Crystal & Symmetry & Case & Functional & Result & measured \\
\hline
chalcopyrite AgAlSe2 & I-42d & +3% biaxial strain in the (110) plane & SCAN & computed smallest direct gap 1.434 eV & unstrained AgAlSe2 (chalcopyrite, I-42d): band gap 2.55 eV \\
In₂PAs & P4̄m2 & - & DFT-PBEsol & volume 27.2 Å³/atom & - \\
RuBiO₃ & R3c & - & MACE-MPA-0 (machine-learned potential) & lowest optical phonon at the zone centre (negative if imaginary) 89.57 cm⁻¹ & - \\
NaMnSb & P4/nmm & +2% uniaxial strain along [110], other dimensions held & DFT-PBEsol & magnetic moment 0.00 μB/atom & - \\